Calculated properties

amorphous Al₂O₃ with a surface OH density of 7.2 nm⁻², B atom (in B2H6; bonded to 3 H, and to O of the surface) of reacted B2H6 (rearranged), surface coverage 0.90 nm⁻² by r²SCAN ΔSCF on r²SCAN+rVV10 geometries (remark: its lab check passed, but had no case like this; one small patch, and a learned potential made the glass; the surface is metastable, as it has a lower form; other products may be lower) -> B 1s XPS binding energy referred to the vacuum level of the surface before adsorption and calibrated to a single measured peak 195.52 eV